Simulation summary

* orthorhombic CaB₅O₇F₃ in Cmc2₁: r²SCAN (remark: signs depend on the cell's orientation) optical-phonon contribution to the Pockels tensor element r51 0.68 pm/V, optical-phonon contribution to the Pockels tensor element r13 0.46 pm/V, optical-phonon contribution to the Pockels tensor element r33 -0.14 pm/V, optical-phonon contribution to the Pockels tensor element r42 -0.05 pm/V, optical-phonon contribution to the Pockels tensor element r23 0.23 pm/V
* Hf(CN2)2 in Pbcn: r²SCAN averaged LO-phonon energy ELO 69 meV
* cubic MgS₂ in Pa3̄: r²SCAN root-mean-square displacement of Mg along one axis at 0 K 0.058 Å, root-mean-square displacement of S along one axis at 0 K 0.051 Å
* monoclinic Sr₂Ru₃O₈ in C2/m: r2SCAN and HSE06 frequency ω of the strongest infrared-active mode 470 1/cm, integrated intensity of the strongest infrared absorption band 3532 km/mol, combined IR intensity of all vibrational modes 11891 km/mol, frequency of the highest polar LO mode 688 1/cm
* hexagonal KSnSb in P6₃mc, valence-band holes: HSE06 + SOC maximum PF/τ at room temperature 2.9 ×10¹⁰ W/(m K² s), maximum PF/τ at 600 K 8.9 ×10¹⁰ W/(m K² s), maximum PF/τ at 900 K 16 ×10¹⁰ W/(m K² s)
* TbN in Fm-3m, at 300 K: r²SCAN lattice thermal conductivity (kL) 17 W/(m K), lattice contribution to thermal conductivity in the isotopically pure limit 17 W/(m K), phonon thermal conductivity κph in grains of size 100 nm 13 W/(m K), lattice contribution to the thermal diffusivity 7.4 mm²/s, ρc_v 2.36 MJ/(m³ K), anharmonic phonon line width in % of frequency (heat-capacity-weighted average) 1.9
* monoclinic Ba₂SiTe₂S₂ in P2₁/m, calculated at 600 K: r2SCAN+rVV10 lattice thermal conductivity (kL) 0.75 W/(m K), lattice contribution to thermal conductivity in the isotopically pure limit 0.75 W/(m K), phonon thermal conductivity κph in grains of size 100 nm 0.63 W/(m K), lattice contribution to the thermal diffusivity 0.58 mm²/s, ρc_v 1.29 MJ/(m³ K), anharmonic phonon line width in % of frequency (heat-capacity-weighted average) 4.9
* trigonal NaLiNb₂O₄ in P3̄m1, calculated at 600 K: r²SCAN lattice thermal conductivity (kL) 8.6 W/(m K), lattice contribution to thermal conductivity in the isotopically pure limit 8.6 W/(m K), phonon thermal conductivity κph in grains of size 100 nm 7.3 W/(m K), lattice contribution to the thermal diffusivity 2.3 mm²/s, ρc_v 3.77 MJ/(m³ K), anharmonic phonon line width in % of frequency (heat-capacity-weighted average) 3.9